DFT results

formula  space group  case  functional  remark  result
V4Ni2ZnB4  Immm  -  DFT-r2SCAN  -  volume 10 Å³ per atom
Al14Ag3Ca2  R3m, No. 160  -  DFT-r2SCAN  -  formation energy -0.1 eV per atom
TiCa2O4(001) surface  Pnma, No. 62  -  DFT-r2SCAN  -  surface energy 1.0 J/m²
MnNiLi2O4  P2/c, No. 13  -  r2SCAN+U  -  volume 8 Å³ per atom
Li5Mn4O10  P1  temperature: 1600  PET-OMat, by classical dynamics at 300 K  -  linear thermal expansion at 300 K in dynamics under a universal potential 18.5 10⁻⁶/K
PdZrF6  R-3  -  DFT-r2SCAN  -  formation energy -3.0 eV per atom
Zr2Ba3TeO9  P-3m1, No. 164  -  DFT-r2SCAN  -  density 6.27 g/cm³; cohesive energy 6.02 eV/atom
TcLi2I6  C2/m, No. 12  -  r2SCAN+rVV10  -  formation energy -0.7 eV per atom
TiMnO4  I41/a, No. 88  -  DFT-r2SCAN  -  formation energy -2.6 eV per atom
Ta2CN  R-3m, No. 166  compare: mixture  PBEsol against the same mixture  -  energy in PBEsol above the mixture of its competing phases 100 meV per atom
ErReSi3  P63/mmc  -  DFT-r2SCAN  4f moments left out  magnetic moment 0.0 μB per atom
Mo2NbN2  P63/mmc, No. 194  no spin  DFT-r2SCAN  -  density 9.08 g/cm³; cohesive energy 6.15 eV/atom; states at Fermi level 0.36 per eV per atom